Relaxed structures from a DFT study of Re on C's site in SiC (P63mc)

They can include metastable forms and reference structures, such as a clean host or a free molecule. Learned potentials proposed many of the starting structures, and made any amorphous part.

A periodic cell (C47ReSi48, charge -3), relaxed in r2SCAN with forces of up to 0.42 eV/Å left:
96
Lattice="0 0 10.0772 9.2335 5.3309 0 0 10.6619 0" pbc="T T T"
Si 4.631 2.686 0.011
Si 0 5.315 0.001
Si 3.089 5.34 0.011
Si 4.603 8.018 0.01
Si 6.144 10.671 0.011
C 1.562 2.688 1.831
C 7.672 8.017 1.831
C 0.001 10.607 1.756
C 4.633 2.678 1.889
C -0.001 5.321 1.878
C 3.086 5.341 1.893
C 6.157 5.354 1.879
C 1.537 7.988 1.868
C 4.603 8.012 1.889
C 3.075 10.684 1.88
C 6.149 10.672 1.893
C 7.698 13.323 1.869
Si 0 1.744 2.456
Si 3.07 1.802 2.53
Si 1.541 4.428 2.521
Si 4.63 4.455 2.527
Si 7.713 4.463 2.485
Si -0.001 7.093 2.503
Si 3.07 7.117 2.528
Si 6.162 7.133 2.532
Si 1.519 9.79 2.483
Si 4.603 9.789 2.526
Si 7.691 9.757 2.521
Si 6.165 12.447 2.529
C 7.617 4.418 4.345
C 1.615 9.744 4.342
C 1.569 4.463 4.41
C 4.63 4.46 4.416
C 0.001 7.044 4.378
C 3.057 7.112 4.416
C 6.053 7.147 4.409
C 4.606 9.797 4.415
C 7.667 9.788 4.412
C 6.188 12.439 4.418
C 3.182 12.478 4.409
Re 0.006 1.18 4.637
Si 0.002 5.287 5.021
Si 3.088 5.338 5.03
Si 6.176 5.382 5.02
Si 4.571 8.022 5.032
Si 3.061 10.712 5.019
Si 6.149 10.67 5.031
Si 4.669 13.352 5.034
Si 1.604 2.673 5.084
Si 1.508 7.961 5.057
Si 7.638 8.003 5.083
Si 7.73 13.294 5.06
Si 0.001 9.765 5.353
C 4.632 2.687 6.928
C 0.001 5.334 6.92
C 3.098 5.34 6.923
C 6.162 5.347 6.916
C 4.606 8.02 6.925
C 3.072 10.678 6.915
C 6.136 10.673 6.924
C -0.001 0.054 7.027
C 1.598 2.73 7
C 1.587 7.957 6.957
C 7.636 8.061 7
C 7.647 13.289 6.961
Si 1.545 0.938 7.533
Si 0.002 3.554 7.547
Si 4.622 6.244 7.546
Si 7.691 6.27 7.533
Si 0.001 8.838 7.506
Si 4.611 11.572 7.548
Si 3.111 3.583 7.578
Si 6.161 3.564 7.561
Si 1.557 6.201 7.563
Si 3.077 8.895 7.56
Si 6.125 8.915 7.577
Si 7.681 11.535 7.563
C 1.552 0.905 9.434
C 0.001 3.558 9.443
C 4.617 6.243 9.448
C 7.683 6.235 9.434
C 0.002 8.852 9.405
C 4.618 11.572 9.449
C 3.116 3.581 9.461
C 6.167 3.573 9.456
C 1.542 6.205 9.457
C 3.069 8.904 9.455
C 6.121 8.913 9.46
C 7.693 11.538 9.456
Si 0.001 10.643 9.999
Si 1.556 2.68 10.057
Si 6.164 5.357 10.075
Si 1.529 7.994 10.065
Si 7.679 8.011 10.056
Si 3.07 10.687 10.076
Si 7.706 13.326 10.065

A periodic cell (C47ReSi48, charge -2, atomic moments summing to 0.9 μB), relaxed in r2SCAN with forces of up to 0.63 eV/Å left:
96
Lattice="0 0 10.0772 9.2335 5.3309 0 0 10.6619 0" pbc="T T T"
Si 4.628 2.684 0.006
Si 0 5.322 0
Si 3.088 5.342 0.006
Si 4.607 8.016 0.006
Si 6.146 10.673 0.006
C 1.566 2.705 1.826
C 7.668 8.034 1.826
C 0.001 10.632 1.805
C 4.626 2.68 1.888
C -0.001 5.329 1.877
C 3.088 5.347 1.889
C 6.156 5.354 1.881
C 1.539 7.995 1.876
C 4.609 8.014 1.887
C 3.076 10.684 1.881
C 6.147 10.678 1.889
C 7.696 13.329 1.877
Si 0 1.809 2.424
Si 3.07 1.801 2.522
Si 1.544 4.447 2.514
Si 4.626 4.457 2.524
Si 7.701 4.46 2.494
Si -0.001 7.099 2.506
Si 3.075 7.121 2.526
Si 6.162 7.132 2.523
Si 1.532 9.788 2.491
Si 4.607 9.79 2.523
Si 7.688 9.775 2.514
Si 6.161 12.45 2.526
C 7.616 4.423 4.36
C 1.564 4.464 4.406
C 4.622 4.455 4.415
C 0 7.047 4.38
C 3.065 7.111 4.415
C 6.066 7.134 4.408
C 1.617 9.748 4.357
C 4.614 9.792 4.413
C 7.671 9.789 4.407
C 6.18 12.438 4.416
C 3.168 12.466 4.407
Re 0.005 1.142 4.596
Si 0.002 5.296 5.022
Si 3.086 5.34 5.031
Si 6.157 5.367 5.025
Si 4.577 8.018 5.034
Si 3.078 10.697 5.023
Si 6.151 10.671 5.031
Si 4.663 13.348 5.036
Si 1.614 2.683 5.06
Si 1.513 7.955 5.064
Si 7.627 8.013 5.06
Si 7.724 13.288 5.066
Si 0.001 9.738 5.378
C 4.626 2.681 6.926
C 0.001 5.336 6.92
C 3.095 5.336 6.921
C 6.161 5.342 6.919
C 4.612 8.014 6.924
C 3.073 10.673 6.917
C 6.14 10.669 6.922
C -0.001 0.037 7.023
C 1.58 2.716 6.975
C 1.587 7.956 6.964
C 7.656 8.047 6.974
C 7.648 13.288 6.968
Si 1.546 0.925 7.542
Si 0.002 3.561 7.549
Si 4.62 6.239 7.548
Si 7.69 6.256 7.543
Si 0.001 8.829 7.534
Si 4.614 11.567 7.549
Si 3.103 3.578 7.567
Si 6.157 3.558 7.565
Si 1.558 6.201 7.567
Si 3.081 8.889 7.564
Si 6.134 8.909 7.566
Si 7.68 11.535 7.566
C 1.55 0.906 9.44
C 0.002 3.56 9.439
C 4.618 6.241 9.447
C 7.686 6.236 9.44
C 0.002 8.862 9.433
C 6.128 8.91 9.449
C 4.617 11.57 9.448
C 3.11 3.579 9.451
C 6.164 3.572 9.458
C 1.542 6.209 9.459
C 3.072 8.903 9.457
C 7.693 11.542 9.458
Si 1.557 2.686 10.049
Si 7.678 8.017 10.049
Si 0.001 10.654 10.026
Si 6.161 5.353 10.075
Si 1.534 7.995 10.071
Si 3.073 10.684 10.076
Si 7.701 13.328 10.072
